Simulation summary

alpha-quartz SiO₂ [No. 154], Liᵢ defect, charge 0, spin 1/2, about C1 symmetry, nucleus: O with 2 Si at 1.61 to 1.75 Å and 1 Li at 1.86 Å, 1.75 Å from the atom with the most spin; HSE06 (remark: this charge is never the stable one; its structure isn't quite that of the measured centre); Fermi contact hyperfine coupling a_iso of ¹⁷O -11.7 MHz; axial component of the ¹⁷O hyperfine tensor, (A∥ − A_iso)/2 -1.01 MHz; nuclear quadrupole coupling constant of ¹⁷O -5.22 MHz; asymmetry parameter η 0.08; atomic spin population (Voronoi partitioning) 0.007 electrons; PAW-sphere s spin population of the atom 0.001 electrons
monoclinic HfO₂, Al_Hf–N_O complex, charge -1, spin 1/2, on the O site with 3 Hf at a mean 2.08 Å, about C1 symmetry, nucleus: O with 1 Al at 1.85 Å and 2 Hf at 2.02 to 2.12 Å, 2.73 Å from the atom with the most spin; r2SCAN on HSE06 geometries (remark: this charge is never the stable one; in a test radical the isotropic part was over 25% off the all-electron value); Fermi contact hyperfine coupling a_iso of ¹⁷O -7.51 MHz; axial component of the ¹⁷O hyperfine tensor, (A∥ − A_iso)/2 -3.33 MHz